First-principles data

3C-SiC in F-43m, S on C's site, charge +2, no free-carrier scattering, 1e20 defects/cm³ by r2SCAN + T-matrix and Boltzmann transport (remark: this method missed its lab check on dopants that give free carriers) -> average inverse relaxation time for phonon-defect scattering at 2 THz (mass term only) 0.035 ns⁻¹, average inverse relaxation time for phonon-defect scattering at 3 THz (mass term only) 0.19 ns⁻¹, average inverse relaxation time for phonon-defect scattering at 4 THz (mass term only) 0.71 ns⁻¹, average inverse relaxation time for phonon-defect scattering at 6 THz (mass term only) 5.7 ns⁻¹, average inverse relaxation time for phonon-defect scattering at 8 THz (mass term only) 30 ns⁻¹, average inverse relaxation time for phonon-defect scattering at 12 THz (mass term only) 17 ns⁻¹